Computed values

Formula	Symmetry	Functional	Result
CoGa₃	Cmcm	r2SCAN	compression modulus 112 GPa
Sc2Rh12P7	P-6	r2SCAN	V/N 14 Å3/atom